DFT results

When rhombohedral Cu9In2Mg (R-3m, no. 166) is calculated with DFT-r2SCAN, the plasma frequency is 6.54 eV, the rms Fermi velocity is 8.09 ×10⁵ m/s, the resistivity times mean free path is 10.2 ×10⁻¹⁶ Ω m², the lowest plasma frequency is 6.13 eV, the highest plasma frequency is 7.28 eV and the resistivity times mean free path along best axis is 8.28 ×10⁻¹⁶ Ω m².

When tetragonal Al9LaPt2 (I41/amd, no. 141) is calculated with DFT-r2SCAN, the plasma frequency is 3.37 eV, the rms Fermi velocity is 5.28 ×10⁵ m/s, the resistivity times mean free path is 25.2 ×10⁻¹⁶ Ω m², the lowest plasma frequency is 2.44 eV, the highest plasma frequency is 4.70 eV and the resistivity times mean free path along best axis is 14.3 ×10⁻¹⁶ Ω m².

We ran DFT-r2SCAN on Sc5GaSi2 (I4/mcm) and found that its plasma frequency is 1.70 eV, its rms Fermi velocity is 2.03 ×10⁵ m/s, its resistivity times mean free path is 38.5 ×10⁻¹⁶ Ω m², its lowest plasma frequency is 1.48 eV, its highest plasma frequency is 1.80 eV and its resistivity times mean free path along best axis is 35.5 ×10⁻¹⁶ Ω m².

When tetragonal BaGeLa (P4/nmm, no. 129) is calculated with DFT-r2SCAN, the plasma frequency is 1.52 eV, the rms Fermi velocity is 2.83 ×10⁵ m/s, the resistivity times mean free path is 67.9 ×10⁻¹⁶ Ω m², the lowest plasma frequency is 0.29 eV, the highest plasma frequency is 1.85 eV and the resistivity times mean free path along best axis is 46.5 ×10⁻¹⁶ Ω m².

We ran r2SCAN+rVV10 on orthorhombic Sc3Te4 (Cmmm, no. 65) and found that its plasma frequency is 3.16 eV, its rms Fermi velocity is 5.69 ×10⁵ m/s, its resistivity times mean free path is 28.4 ×10⁻¹⁶ Ω m², its lowest plasma frequency is 2.96 eV, its highest plasma frequency is 3.31 eV and its resistivity times mean free path along best axis is 26.7 ×10⁻¹⁶ Ω m².

We ran DFT-r2SCAN on monoclinic Li3NaO6Rh2 (C2/m, no. 12) and found that its plasma frequency is 0.83 eV, its rms Fermi velocity is 0.97 ×10⁵ m/s, its resistivity times mean free path is 77.5 ×10⁻¹⁶ Ω m², its lowest plasma frequency is 0.58 eV, its highest plasma frequency is 0.99 eV and its resistivity times mean free path along best axis is 60.0 ×10⁻¹⁶ Ω m².

We ran DFT-r2SCAN on orthorhombic MnNiSc (Imma, no. 74) and found that its plasma frequency is 3.48 eV, its rms Fermi velocity is 3.53 ×10⁵ m/s, its resistivity times mean free path is 15.8 ×10⁻¹⁶ Ω m², its lowest plasma frequency is 3.11 eV, its highest plasma frequency is 4.08 eV and its resistivity times mean free path along best axis is 10.7 ×10⁻¹⁶ Ω m².

When orthorhombic BCRu2Y (Cmcm, no. 63) is calculated with DFT-r2SCAN, the plasma frequency is 3.78 eV, the rms Fermi velocity is 3.15 ×10⁵ m/s, the resistivity times mean free path is 12.1 ×10⁻¹⁶ Ω m², the lowest plasma frequency is 2.81 eV, the highest plasma frequency is 4.20 eV and the resistivity times mean free path along best axis is 9.45 ×10⁻¹⁶ Ω m².

We ran DFT-r2SCAN on monoclinic Ga2La2Mg3 (C2/m, no. 12) and found that its plasma frequency is 3.33 eV, its rms Fermi velocity is 4.57 ×10⁵ m/s, its resistivity times mean free path is 22.4 ×10⁻¹⁶ Ω m², its lowest plasma frequency is 2.46 eV, its highest plasma frequency is 4.14 eV and its resistivity times mean free path along best axis is 17.1 ×10⁻¹⁶ Ω m².

We ran DFT-r2SCAN on tetragonal Cu4Ga2MgMn (P4/mmm, no. 123) and found that its plasma frequency is 6.38 eV, its rms Fermi velocity is 9.29 ×10⁵ m/s, its resistivity times mean free path is 12.1 ×10⁻¹⁶ Ω m², its lowest plasma frequency is 5.80 eV, its highest plasma frequency is 6.65 eV and its resistivity times mean free path along best axis is 11.3 ×10⁻¹⁶ Ω m².

When hexagonal NiPTm (P63/mmc, no. 194) is calculated with DFT-r2SCAN, the plasma frequency is 3.73 eV, the rms Fermi velocity is 4.57 ×10⁵ m/s, the resistivity times mean free path is 17.2 ×10⁻¹⁶ Ω m², the lowest plasma frequency is 3.37 eV, the highest plasma frequency is 3.89 eV and the resistivity times mean free path along best axis is 16.9 ×10⁻¹⁶ Ω m².

We ran DFT-r2SCAN on monoclinic Au8In3Sn (Cm, no. 8) and found that its plasma frequency is 4.42 eV, its rms Fermi velocity is 6.83 ×10⁵ m/s, its resistivity times mean free path is 18.4 ×10⁻¹⁶ Ω m², its lowest plasma frequency is 4.25 eV, its highest plasma frequency is 4.51 eV and its resistivity times mean free path along best axis is 17.9 ×10⁻¹⁶ Ω m².

We ran DFT-r2SCAN on tetragonal MoPt9Zn2 (P4/mmm, no. 123) and found that its plasma frequency is 3.82 eV, its rms Fermi velocity is 3.40 ×10⁵ m/s, its resistivity times mean free path is 12.7 ×10⁻¹⁶ Ω m², its lowest plasma frequency is 2.62 eV, its highest plasma frequency is 4.30 eV and its resistivity times mean free path along best axis is 10.2 ×10⁻¹⁶ Ω m².

When tetragonal Ag3ScZn4 (P4/mmm, no. 123) is calculated with DFT-r2SCAN, the plasma frequency is 5.07 eV, the rms Fermi velocity is 6.78 ×10⁵ m/s, the resistivity times mean free path is 13.8 ×10⁻¹⁶ Ω m², the lowest plasma frequency is 4.77 eV, the highest plasma frequency is 5.22 eV and the resistivity times mean free path along best axis is 13.5 ×10⁻¹⁶ Ω m².

We ran DFT-r2SCAN on Mg8In3Sn2 (Cmmm) and found that its plasma frequency is 2.82 eV, its rms Fermi velocity is 5.53 ×10⁵ m/s, its resistivity times mean free path is 37.4 ×10⁻¹⁶ Ω m², its lowest plasma frequency is 1.76 eV, its highest plasma frequency is 3.50 eV and its resistivity times mean free path along best axis is 26.0 ×10⁻¹⁶ Ω m².

We ran DFT-r2SCAN on cubic Ce6Mg23Si (Fm-3m, no. 225) and found that its plasma frequency is 1.98 eV, its rms Fermi velocity is 2.44 ×10⁵ m/s, its resistivity times mean free path is 35.1 ×10⁻¹⁶ Ω m² and its spin polarisation of current is 6 %.

We ran DFT-r2SCAN on cubic AgO3Pt (Fd-3m, no. 227) and found that its plasma frequency is 1.52 eV, its rms Fermi velocity is 1.38 ×10⁵ m/s, its resistivity times mean free path is 34.9 ×10⁻¹⁶ Ω m² and its spin polarisation of current is -100 %.

When orthorhombic CCaGaRu2 (Cmcm, no. 63) is calculated with DFT-r2SCAN, the plasma frequency is 3.18 eV, the rms Fermi velocity is 2.99 ×10⁵ m/s, the resistivity times mean free path is 16.0 ×10⁻¹⁶ Ω m², the lowest plasma frequency is 2.00 eV, the highest plasma frequency is 3.97 eV and the resistivity times mean free path along best axis is 10.8 ×10⁻¹⁶ Ω m².

When RhIrZnSn (F-43m) is calculated with DFT-r2SCAN, the plasma frequency is 5.01 eV, the rms Fermi velocity is 5.35 ×10⁵ m/s and the resistivity times mean free path is 14.3 ×10⁻¹⁶ Ω m².

We ran DFT-r2SCAN on orthorhombic Mo3V5 (Cmmm, no. 65) and found that its plasma frequency is 6.62 eV, its rms Fermi velocity is 4.74 ×10⁵ m/s, its resistivity times mean free path is 5.80 ×10⁻¹⁶ Ω m², its lowest plasma frequency is 6.37 eV, its highest plasma frequency is 6.74 eV and its resistivity times mean free path along best axis is 5.38 ×10⁻¹⁶ Ω m².

When triclinic Cu2O15V6 (P-1, no. 2) is calculated with r2SCAN+U, the plasma frequency is 1.05 eV, the rms Fermi velocity is 1.87 ×10⁵ m/s, the resistivity times mean free path is 92.4 ×10⁻¹⁶ Ω m², the lowest plasma frequency is 0.22 eV, the highest plasma frequency is 1.78 eV and the resistivity times mean free path along best axis is 33.2 ×10⁻¹⁶ Ω m².

We ran DFT-r2SCAN on Pd8In2S (P4/mmm) and found that its plasma frequency is 3.02 eV, its rms Fermi velocity is 4.23 ×10⁵ m/s, its resistivity times mean free path is 25.6 ×10⁻¹⁶ Ω m², its lowest plasma frequency is 2.74 eV, its highest plasma frequency is 3.15 eV and its resistivity times mean free path along best axis is 21.8 ×10⁻¹⁶ Ω m².

When Ni8Pt3Ga (Cm) is calculated with DFT-r2SCAN, the plasma frequency is 4.43 eV, the rms Fermi velocity is 3.37 ×10⁵ m/s, the resistivity times mean free path is 10.7 ×10⁻¹⁶ Ω m², the lowest plasma frequency is 3.89 eV, the highest plasma frequency is 5.25 eV and the resistivity times mean free path along best axis is 7.04 ×10⁻¹⁶ Ω m².

When rhombohedral AgAu2Ba6Ni (R3, no. 146) is calculated with DFT-r2SCAN, the plasma frequency is 1.80 eV, the rms Fermi velocity is 2.84 ×10⁵ m/s, the resistivity times mean free path is 46.3 ×10⁻¹⁶ Ω m², the lowest plasma frequency is 1.65 eV, the highest plasma frequency is 2.08 eV and the resistivity times mean free path along best axis is 38.9 ×10⁻¹⁶ Ω m².